Simulation summary

| crystal | symmetry | system | theory | remark | top zone-centre optical mode [cm⁻¹] |
|---|---|---|---|---|---|
| trigonal CuAgBr6 | P312 | - | PBEsol | without LO-TO splitting | 179 |
| In6P3AsSb2 | P3m1 | -1% uniaxial strain along [1-100] | SG4 | without LO-TO splitting | 314 |
| rhombohedral ZnK2Cs2As2 | R-3m | cell parameters taken from Cs2K2ZnSb2 | HSE06 | without LO-TO splitting | 285 |
| hexagonal NiPdP | P-62m | cell parameters taken from PdNiAs | r2SCAN | without LO-TO splitting | 294 |